First-principles data

DFT-r2SCAN run on Na2ThF6 (P321) finished: static relative permittivity = 14.3
DFT-r2SCAN run on cotunnite-type ZrO2 (Pnma) finished: static relative permittivity = 27.9 [experimental value: ZrO2 (phase not stated): static permittivity = 25 (approximate value)]
DFT-r2SCAN run on monoclinic DyB3O6 (C2) finished: static relative permittivity = 5.8
DFT-r2SCAN run on orthorhombic SrCa3Sb2O (Imm2) finished: static relative permittivity = 19.3
DFT-r2SCAN run on monoclinic BaC4O4 (C2/m) finished: static relative permittivity = 7.2
DFT-r2SCAN run on rhombohedral Lu2(CN2)3 (R-3c) finished: static relative permittivity = 8.5
r2SCAN+rVV10 run on cubic Sr3Zn3Sb4 (I-43d) finished: static relative permittivity = 26.1
r2SCAN+rVV10 run on rhombohedral ordered PbTe0.5Se0.5 (R-3m) finished: static relative permittivity = 243.1